With r²SCAN, we obtain for ScMg₃Cs₂F₁₂ (#166) a transport spin polarization of -100 %.
With r²SCAN, we obtain for HfU₂Na₂S₆ (#12) a transport spin polarization of 100 %.
Calculations on Pu₃Cs₃SbSe₈ (#166) with r2SCAN+rVV10 yield a transport spin polarization of 100 %.
Calculations on UNiKS₃ (#63) with r²SCAN yield a transport spin polarization of 100 %.